Mg2AgAu [P4/mmm] | DFT (r2SCAN) | states at the Fermi level per eV per atom of its element (Ag 4d) 0.027 | states at the Fermi level per eV per atom of its element (Au 5d) 0.043
Sn$_2$Mg$_2$La [P4/mmm, No. 123] | DFT (r2SCAN) | states at the Fermi level per eV per atom of its element (La 5d) 0.66 | states at the Fermi level per eV per atom of its element (La 4f) 0.14 | states at the Fermi level per eV per atom of its element (Sn 5s) 0.058 | states at the Fermi level per eV per atom of its element (Sn 5p) 0.35
ZnAl5 [Cm] | DFT (r2SCAN) | states at the Fermi level per eV per atom of its element (Zn 3d) 0.016 | states at the Fermi level per eV per atom of its element (Al 3p) 0.26
CuCoSc$_2$ [P4/mmm, No. 123] | DFT (r2SCAN) | states at the Fermi level per eV per atom of its element (Sc 3d) 0.66 | states at the Fermi level per eV per atom of its element (Co 3d) 0.34 | states at the Fermi level per eV per atom of its element (Cu 3d) 0.15
PbAuSm [P6$_3$/mmc, No. 194] | DFT (r2SCAN) | states at the Fermi level per eV per atom of its element (Sm 5d) 0.74 | states at the Fermi level per eV per atom of its element (Au 5d) 0.10 | states at the Fermi level per eV per atom of its element (Pb 6s) 0.020 | states at the Fermi level per eV per atom of its element (Pb 6p) 0.26
PtIr$_2$Nb [P4/mmm, No. 123] | DFT (r2SCAN) | states at the Fermi level per eV per atom of its element (Nb 4d) 0.33 | states at the Fermi level per eV per atom of its element (Ir 5d) 0.71 | states at the Fermi level per eV per atom of its element (Pt 5d) 0.47
Au$_2$Pd$_2$La$_5$ [Cmce, No. 64] | DFT (r2SCAN) | states at the Fermi level per eV per atom of its element (La 5d) 1.24 | states at the Fermi level per eV per atom of its element (La 4f) 0.14 | states at the Fermi level per eV per atom of its element (Pd 4d) 0.12 | states at the Fermi level per eV per atom of its element (Au 5d) 0.079
InCo$_2$Y [Pmma, No. 51] | DFT (r2SCAN) | states at the Fermi level per eV per atom of its element (Y 4d) 0.58 | states at the Fermi level per eV per atom of its element (Co 3d) 0.60 | states at the Fermi level per eV per atom of its element (In 5s) 0.022 | states at the Fermi level per eV per atom of its element (In 5p) 0.23